Computed values

Calculations on the gas-phase ion-pair formation e⁻ + CH2FCH=CH2 → allyl⁺ + F⁻ + e⁻ (parent molecule: 3-fluoropropene, allyl: allyl radical) with B2GP-PLYP-D3(BJ)//ωB97X-D3(BJ) (remark: not checked against measurements) yield a thermochemical reaction threshold ΔE(0 K) of 8.71 eV.

Calculations on Cu_i in amorphous HfSiO₄ (charge +1 e, most stable site in each amorphous cell, cell-averaged) with r2SCAN meta-GGA (remark: this method missed its lab check; a learned potential made the glass) yield a d_min(Cu–X), X = any neighbouring atom of 1.89 Å.